Computed values

Calculations on MnPdO4 in P21/c with r2SCAN yield a free path beyond which half of the heat is carried at 300 K by the Boltzmann equation in r2SCAN of 64.1 nm and a share of the heat-carrying phonons' scattering that is by four-phonon collisions at 300 K by the Boltzmann equation in r2SCAN of 4.8 %.
With at 0 K, the Pockels tensor, we obtain for Zn(N3)2 in P21/c, #14 a largest clamped Pockels coefficient r of 0.00 pm/V, a clamped n³r over the permittivity along the field in the best direction of 0.00 pm/V and a largest clamped n³r of 0.00 pm/V.
With r2SCAN, we obtain for Sr5Rh2 in C2/c, #15 a root-mean-square Fermi velocity of 3.27 10⁵ m/s, a plasma frequency along a of 1.85 eV, a plasma frequency along b of 2.26 eV and a plasma frequency along c of 1.98 eV.
Calculations on ordered Mg0.5Cd0.25Zn0.25S in I-42m, #121 with r²SCAN+rVV10 yield a density of 3.32 g/cm³, an energy above competing phases of 35 meV/atom and a cohesive energy of 3.61 eV/atom.
With r2SCAN, we obtain for MgTi(BO3)2 in R-3, #148 an energy of formation of -2.92 eV per atom.
Calculations on ScMgIn in P-62m, #189 with r²SCAN+rVV10, from the optical spectrum yield a plasma energy of the free electrons of 1.78 eV.
Calculations on InGaTe in P3m1, #156 with r²SCAN+rVV10 yield a density of 6.42 g/cm³, an energy above competing phases of 109 meV/atom, a cohesive energy of 2.90 eV/atom and a states at Fermi level of 0.30 per eV per atom.
With r²SCAN, averaged at 300 K, over all directions, we obtain for RuSb12O20 in I23 a mean hole mass of 6.39 mₑ.